compound  space group  theory  remark  result
RbNbCl<sub>6</sub>  C2/m  DFT-PBEsol  doubtful: it relaxed to a cell whose proportions differ from the given one's by over 8%  bulk elastic modulus 12 GPa
CrPt4  P-1  DFT-PBEsol  -  D(E) averaged from about 0.4 eV below to about 0.4 eV above E<sub>F</sub> 1.205 states/eV per atom; highest spin magnetic moment among all atomic sites 2.226 μB